Simulation summary

When Bi12HfO20 in I23 (+3.6% biaxial strain in the (001) plane) is calculated with TPSS, the reciprocal of the direction-averaged inverse hole effective mass is 1.363 mₑ.
When AuCoCl3 in Cmc2_1, orthorhombic is calculated with rev-vdW-DF2, the magnetization M is 0.6 μ_B/atom.